Simulation summary

1. C₁₅H₁₀ClNO₂ (P1̄, No. 2): r2SCAN+rVV10 principal EFG component V_zz at the N site -7.63 ×10²¹ V/m², asymmetry parameter η of the N EFG tensor 0.15, absolute value of eQV_zz/h at the nitrogen nucleus 3.77 MHz, maximum nitrogen nuclear quadrupole resonance (NQR) frequency 2.97 MHz, principal EFG component V_zz at the Cl site 34.1 ×10²¹ V/m², asymmetry parameter η of the Cl EFG tensor 0.19
2. ZnAg₂SbS₄ (I4̄, No. 82): DFT-r2SCAN principal EFG component V_zz at the Zn site -0.03 ×10²¹ V/m², principal EFG component V_zz at the Sb site -1.16 ×10²¹ V/m², asymmetry parameter η of the Sb EFG tensor 0.00, absolute value of eQV_zz/h at the antimony nucleus 15.2 MHz, maximum antimony nuclear quadrupole resonance (NQR) frequency 4.56 MHz, principal EFG component V_zz at the S site 10.5 ×10²¹ V/m²
3. La2Ga3Si2 (C2/m): DFT-r2SCAN principal EFG component V_zz at the La site 3.67 ×10²¹ V/m², asymmetry parameter η of the La EFG tensor 0.09, absolute value of eQV_zz/h at the lanthanum nucleus 18.3 MHz, maximum lanthanum nuclear quadrupole resonance (NQR) frequency 3.91 MHz, principal EFG component V_zz at the Si site 2.00 ×10²¹ V/m², asymmetry parameter η of the Si EFG tensor 0.95
4. ScBa₂As₂ (Ibam, No. 72): r2SCAN+rVV10 principal EFG component V_zz at the Ba site -6.44 ×10²¹ V/m², asymmetry parameter η of the Ba EFG tensor 0.25, absolute value of eQV_zz/h at the barium nucleus 36.7 MHz, maximum barium nuclear quadrupole resonance (NQR) frequency 18.5 MHz, principal EFG component V_zz at the Sc site -3.40 ×10²¹ V/m², asymmetry parameter η of the Sc EFG tensor 0.34